When the gas-phase dissociation SnH2(NH3)⁺ → SnH2 + NH3⁺ is calculated with ωB97M-V//ωB97X-D3(BJ) (remark: not checked against measurements), the dissociation energy at 0 K is 3.63 eV.

When the gas-phase dissociation In(OAc)⁺ → In + OAc⁺ (rearranged) is calculated with ωB97M-V//ωB97X-D3(BJ) (remark: not checked against measurements), the dissociation energy at 0 K is 3.23 eV.

When the unimolecular decomposition of isolated RuCl⁺ to Ru and Cl⁺ is calculated with ωB97M-V//ωB97X-D3(BJ) (remark: not checked against measurements; unsure, as CCSD(T) disagrees; includes a large, rough spin-orbit shift; an atom's spin-orbit lowering may be too small), the dissociation energy at 0 K is 8.63 eV.

We ran ωB97M-V//ωB97X-D3(BJ) on the gas-phase dissociation TiCl3(OMe)⁻ → TiCl3⁻ + OCH3 (remark: not checked against measurements; unsure, as CCSD(T) disagrees) and found that its dissociation energy at 0 K is 4.07 eV.

We ran ωB97M-V//ωB97X-D3(BJ) on the gas-phase fragmentation of SnH2(OH)⁺ to H⁺ and neutral SnH(OH) (remark: not checked against measurements) and found that its dissociation energy at 0 K is 7.51 eV.

When the gas-phase reaction SbOCl2⁻ → SbOCl + Cl⁻ is calculated with ωB97M-V//ωB97X-D3(BJ) (remark: not checked against measurements), the dissociation energy at 0 K is 2.26 eV.

When the gas-phase reaction W(O)H2⁻ → W(O)H + H⁻ is calculated with ωB97M-V//ωB97X-D3(BJ) (remark: not checked against measurements; a ground state's spin is unsure), the dissociation energy at 0 K is 3.91 eV.

We ran ωB97M-V//ωB97X-D3(BJ) on the gas-phase dissociation Pt(PMe3)⁺ → Pt + PMe3⁺ (remark: not checked against measurements; unsure, as CCSD(T) disagrees; includes a large, rough spin-orbit shift; a ground state's spin is unsure) and found that its dissociation energy at 0 K is 3.98 eV.

When MnH(CO)3⁻(g) → Mn(CO)3⁻(g) + H(g) is calculated with ωB97M-V//ωB97X-D3(BJ) (remark: not checked against measurements; spin-contaminated; a ground state's spin is unsure), the dissociation energy at 0 K is 2.95 eV.

When the gas-phase reaction Nb(O)H⁻ → NbH + O⁻ is calculated with ωB97M-V//ωB97X-D3(BJ) (remark: not checked against measurements; unsure, as CCSD(T) disagrees; a ground state's spin is unsure), the dissociation energy at 0 K is 7.09 eV.

When the gas-phase dissociation Pd(acac)⁺ → Pd⁺ + acac (acac: acetylacetonato) is calculated with ωB97M-V//ωB97X-D3(BJ) (remark: not checked against measurements), the dissociation energy at 0 K is 3.01 eV.

We ran ωB97M-V//ωB97X-D3(BJ) on Sn(GeH3)Cl3⁻(g) → Sn(GeH3)Cl2⁻(g) + Cl(g) (remark: not checked against measurements) and found that its dissociation energy at 0 K is 2.26 eV.

We ran ωB97M-V//ωB97X-D3(BJ) on the gas-phase dissociation GaEt3⁻ → GaEt2⁻ + C2H5 (remark: not checked against measurements; the ion is at best metastable) and found that its dissociation energy at 0 K is 1.85 eV.

When the gas-phase reaction GeH(OH)3⁻ → Ge(OH)3 + H⁻ is calculated with ωB97M-V//ωB97X-D3(BJ) (remark: not checked against measurements; the ion is at best metastable), the dissociation energy at 0 K is 2.43 eV.

We ran ωB97M-V//ωB97X-D3(BJ) on the gas-phase dissociation ZrH2Cl2⁺ (rearranged) → ZrH2Cl⁺ + Cl (remark: not checked against measurements) and found that its dissociation energy at 0 K is 4.27 eV.

When the gas-phase dissociation PEt⁺ → P + C2H5⁺ is calculated with ωB97M-V//ωB97X-D3(BJ) (remark: not checked against measurements), the dissociation energy at 0 K is 2.67 eV.

We ran ωB97M-V//ωB97X-D3(BJ) on the gas-phase dissociation GaCl2(Me-amd)⁺ → GaCl2⁺ + Me-amd (Me-amd: N,N'-dimethylacetamidinato) (remark: not checked against measurements) and found that its dissociation energy at 0 K is 4.01 eV.

We ran ωB97M-V//ωB97X-D3(BJ) on the dissociation of gaseous Ir(CO)2(NO)⁻ into Ir(CO)2⁻ and NO (remark: not checked against measurements) and found that its dissociation energy at 0 K is 2.20 eV.

We ran ωB97M-V//ωB97X-D3(BJ) on the gas-phase dissociation SnFBr2⁻ → SnBr2 + F⁻ (remark: not checked against measurements) and found that its dissociation energy at 0 K is 3.71 eV.

We ran ωB97M-V//ωB97X-D3(BJ) on the gas-phase dissociation MoCl3(NEt2)⁺ → MoCl2(NEt2) + Cl⁺ (remark: not checked against measurements) and found that its dissociation energy at 0 K is 8.82 eV.

When the gas-phase dissociation Pb(OH)4⁺ → Pb(OH)3 + OH⁺ is calculated with ωB97M-V//ωB97X-D3(BJ) (remark: not checked against measurements), the dissociation energy at 0 K is 5.17 eV.

We ran ωB97M-V//ωB97X-D3(BJ) on the gas-phase dissociation (SiMeCl2)2⁻ → CH3SiCl2SiCl2CH2⁻ + H (parent molecule: 1,1,2,2-tetrachloro-1,2-dimethyldisilane) (remark: not checked against measurements) and found that its dissociation energy at 0 K is 2.57 eV.

We ran ωB97M-V//ωB97X-D3(BJ) on the gas-phase dissociation MnOCl⁻ → MnCl⁻ + O (remark: not checked against measurements) and found that its dissociation energy at 0 K is 5.10 eV.

We ran ωB97M-V//ωB97X-D3(BJ) on the gas-phase dissociation Sn(OMe)3⁺ → Sn(OMe)2 + OCH3⁺ (rearranged) (remark: not checked against measurements) and found that its dissociation energy at 0 K is 0.69 eV.